Computed values

a-SiO2 with 4.1 F atoms/nm², etch step (*O)3SiF + H2O(g) → (*O)2SiF(OH) + *OH (H2O breaking the Si-O back bond), Si site with initial bond lengths Si-F 1.56 Å and Si-O 1.61, 1.62, 1.64 Å, breaking the 1.62 Å bond, 1.45 nm² cell by HSE06-D3(BJ)//r2SCAN+rVV10 (remark: not checked against measurements; one patch of a glass that a learned potential made; one site of one small amorphous model; the surface is metastable, as it has a lower form) -> adsorption energy of the pre-reaction complex (negative if exothermic) -0.25 eV, ΔE (separated reactants → product) -1.03 eV